crystal  system  functional  remark  formation energy (reference species: CH4(g), H2(g)) [eV]  ΔΔE_ads vs. clean surface (positive = weaker binding) [eV]
CHC adsorbed on the Ru/Si-terminated (110) facet of RuSi with CsCl-type structure at an Si precoverage of 14.4 per nm²  0.97 nm² cell  RPBE//rev-vdW-DF2  the same calculation in rev-vdW-DF2 missed its lab check on clean surfaces; an adsorbed state may be short-lived  3.88  -0.10